* a-HfO2 with an OH site density of 6.7 sites/nm², (cyclopentadienyl)indium adsorbed on a full inhibitor layer of (dimethylamino)trimethylsilane (bound by SiMe3(NMe2) + H* → SiC3H9* + C2H7N; 2.5 per nm²), lateral cell area 1.19 nm², under 10 Pa of gas: transition-state theory on optB88-vdW//r²SCAN+rVV10 (remark: not checked against measurements; one patch of a glass that a learned potential made; with estimated vibrations) log10 of the equilibrium fractional coverage by the intact molecule, ignoring reactions (250 °C) -5.2